Compound & Space group & experiment & Method & Theoretical VBM–CBM gap [eV] \\
\hline
LiCu$_2$VO$_4$ & No. 7 & - & DD-r²SCANH with spin-orbit coupling & 2.31 \\
K$_3$NaS$_2$ & No. 129 & - & HSEsol & 3.25 \\
KLiBeF4 & P63 & - & r²SCAN & 7.81 \\
dilithium metasilicate & No. 15 & - & HSE & 7.38 \\
Hf$_2$O$_3$(SeO$_3$) & No. 14 & - & HSE & 5.04 \\
RbAl(SeO$_4$)$_2$ & No. 12 & - & r²SCAN & 4.36 \\
Na$_4$BaO$_3$ & No. 44 & - & r²SCAN & 2.22 \\
sodium metaniobate & No. 176 & NaNbO3 (Pbcm): band gap 3.28 eV (approximate) & r²SCAN & 4.45 \\